| Crystal | Symmetry | Case | Functional | Remark | Result |
|---|---|---|---|---|---|
| AuPd2In2 | I4mm | - | HSE | - | density of states within about 0.2 eV of the Fermi level 0.326 states/eV per atom |
| tetragonal ScTiPd$_6$ | P4/mmm | -1% biaxial strain in the (001) plane | GGA-PBEsol | doubtful | density of states within about 0.2 eV of the Fermi level 0.494 states/eV per atom |
| antiperovskite La3InN | Pm-3m | +3% biaxial strain in the (001) plane | r²SCAN | - | density of states within about 0.2 eV of the Fermi level 0.448 states/eV per atom; energy relative to the unstrained cell 20.42 meV/atom; mean in-plane stress, positive in tension 3.894 GPa |
| orthorhombic Re$_5$Ga | Cmmm | - | GGA-PBEsol | - | density of states within about 0.2 eV of the Fermi level 0.950 states/eV per atom; shear modulus (Hill average) 78.87 GPa; Young's modulus (Hill average) 218.8 GPa; Poisson's ratio (Hill average) 0.387; longitudinal speed of sound in a polycrystal 4.737 km/s; transverse speed of sound in a polycrystal 2.033 km/s |
| tetragonal HfIr$_5$Al$_4$ | P4/mmm | +2.25% uniaxial strain along [001] | WC | - | density of states within about 0.2 eV of the Fermi level 0.222 states/eV per atom |
| B1-molybdenum mononitride | - | - | GGA-PBEsol | - | density of states within about 0.2 eV of the Fermi level 0.811 states/eV per atom; mean Fermi velocity 6.269 10⁵ m/s; energy relative to the P63/mmc structure 392.5 meV/atom |
| tetragonal NaPdTl$_2$F$_6$ | I4/mmm | - | r²SCAN | - | density of states within about 0.2 eV of the Fermi level 0.507 states/eV per atom |
| orthorhombic Sc$_3$CuO | Cmcm | +2% uniaxial strain along [100] | GGA-PBEsol | - | density of states within about 0.2 eV of the Fermi level 0.884 states/eV per atom; energy relative to the unstrained cell 2.700 meV/atom; uniaxial stress, positive in tension 2.796 GPa |
| cubic Rh$_7$Ag | Fm-3m | - | LAK | - | density of states within about 0.2 eV of the Fermi level 1.382 states/eV per atom |
| BaSnAs | P21/m | - | r²SCAN | doubtful | density of states within about 0.2 eV of the Fermi level 0.447 states/eV per atom |
| hexagonal Ti$_4$Ni$_3$ | P6/mmm | - | r²SCAN+rVV10 | - | density of states within about 0.2 eV of the Fermi level 0.951 states/eV per atom |
| PuCl3 | P63/m | - | PBEsol+SOC | doubtful | density of states within about 0.2 eV of the Fermi level 1.956 states/eV per atom |
| monoclinic AgCu$_2$In$_5$ | Cm | -2.4% biaxial strain in the (001) plane, other dimensions held | GGA-PBEsol | doubtful: the k-mesh, or the interpolation on it, may be too coarse | density of states within about 0.2 eV of the Fermi level 0.307 states/eV per atom |
| hexagonal CuCoAl | P-62m | - | GGA-PBEsol | - | density of states within about 0.2 eV of the Fermi level 0.677 states/eV per atom; spin polarisation near the Fermi level -34.73 %; largest spin moment on one atom 0.902 μB |
| Sc4RhCo2Hg | R-3m | - | r²SCAN | - | density of states within about 0.2 eV of the Fermi level 0.662 states/eV per atom; spin polarisation near the Fermi level -10.35 %; largest spin moment on one atom 1.615 μB |
| TaMoAuAl5 | Pmm2 | - | r²SCAN-L | - | density of states within about 0.2 eV of the Fermi level 0.302 states/eV per atom |
| orthorhombic MnFeCo$_2$Ni | Fmm2 | -1.2% biaxial strain in the (001) plane | r²SCAN | - | density of states within about 0.2 eV of the Fermi level 0.996 states/eV per atom; spin polarisation near the Fermi level -14.35 %; largest spin moment on one atom 2.550 μB |
| Sc5Sb4Se | I4/m | - | LAK | - | density of states within about 0.2 eV of the Fermi level 0.253 states/eV per atom |
| Ti3RuZn2 | P4/mmm | +2% uniaxial strain along [001] | OFR2 | - | density of states within about 0.2 eV of the Fermi level 0.466 states/eV per atom |
| tetragonal Cr$_4$Sn | I4/m | - | WC | - | density of states within about 0.2 eV of the Fermi level 0.555 states/eV per atom |
| tetragonal Co$_6$PtPd | P4/mmm | +2.4% uniaxial strain along [110] | GGA-PBEsol | - | density of states within about 0.2 eV of the Fermi level 1.168 states/eV per atom; spin polarisation near the Fermi level -71.61 %; largest spin moment on one atom 1.783 μB; uniaxial stress, positive in tension 6.387 GPa |
| beta-MoGe2 | I4/mmm | +3% uniaxial strain along [100] | MS2 | - | density of states within about 0.2 eV of the Fermi level 0.173 states/eV per atom; mean Fermi velocity 3.704 10⁵ m/s |
| tetragonal ZnRuPd$_6$ | P4/mmm | - | optPBE-vdW | - | density of states within about 0.2 eV of the Fermi level 1.121 states/eV per atom; spin polarisation near the Fermi level 7.47 %; largest spin moment on one atom 1.696 μB |
| orthorhombic ZrBi$_2$Sb | Cmc2$_1$ | - | BEEF-vdW | - | density of states within about 0.2 eV of the Fermi level 0.479 states/eV per atom |
| Nb2Se3 | P21/m | - | r²SCAN | - | density of states within about 0.2 eV of the Fermi level 0.460 states/eV per atom |
| rhombohedral PdHg$_2$Zn$_2$ | R-3m | - | MVS | - | density of states within about 0.2 eV of the Fermi level 0.259 states/eV per atom |
| Ca2Pd3AgSn4 | P-4m2 | - | TM | doubtful: the k-mesh, or the interpolation on it, may be too coarse | density of states within about 0.2 eV of the Fermi level 0.448 states/eV per atom |
| tetragonal MnFeNi$_4$Ga$_2$ | P4/mmm | - | GGA-PBEsol | - | density of states within about 0.2 eV of the Fermi level 0.761 states/eV per atom; spin polarisation near the Fermi level -50.51 %; largest spin moment on one atom 3.180 μB; magnetocrystalline anisotropy (positive for an easy axis) -0.062 meV/atom; magnetocrystalline anisotropy per volume (positive for an easy axis) -0.874 MJ/m³; orbital moment of the most magnetic element 0.022 μB |
| hexagonal PdPtGe | P6$_3$mc | -2.4% biaxial strain in the (0001) plane | r²SCAN | - | density of states within about 0.2 eV of the Fermi level 0.290 states/eV per atom; energy relative to the unstrained cell 11.54 meV/atom; mean in-plane stress, positive in tension -4.864 GPa |
| rhombohedral SnSe$_2$ (stannic selenide) | R-3m | on the lattice of PtSe2 | rev-vdW-DF2 | - | density of states within about 0.2 eV of the Fermi level 0.173 states/eV per atom |
| rhombohedral Sn$_3$S$_2$SeTe$_3$ | R3 | - | r²SCAN | - | density of states within about 0.2 eV of the Fermi level 0.189 states/eV per atom |
| tetragonal WIn$_8$ | I4/mmm | - | SG4 | - | density of states within about 0.2 eV of the Fermi level 0.620 states/eV per atom |